Simulation summary

With DD-PBE0 on HSE06 geometries, we obtain for Cl on C's site next to Sc on Si's site in 4H-SiC [P63mc] (4H polytype, charge +1, spin 1/2, on the quasi-cubic site of C and the quasi-cubic site of Si, about Cs symmetry, nucleus: Si with 4 C at 1.87 to 1.90 Å, 3.15 Å from the atom with the most spin, mean of 2 alike) (remark: the isotropic part lacks core polarization) an isotropic ²⁹Si hyperfine coupling a of -28.7 MHz and an axial ²⁹Si hyperfine coupling b (A∥ = a + 2b) of -1.46 MHz.
With r²SCAN on HSE06 geometries, we obtain for a pair made of a substitutional Te dopant and a substitutional Ge dopant in diamond cubic elemental silicon (charge +1, spin 1/2, about C3v symmetry, nucleus: Si with 3 Si at 2.33 to 2.34 Å and 1 Te at 2.64 Å, 4.39 Å from the atom with the most spin, mean of 3 alike) (remark: probably depends on the cell's size; sensitive to the k-mesh; the isotropic part lacks core polarization) an isotropic ²⁹Si hyperfine coupling a of -15.7 MHz and an axial ²⁹Si hyperfine coupling b (A∥ = a + 2b) of -9.45 MHz.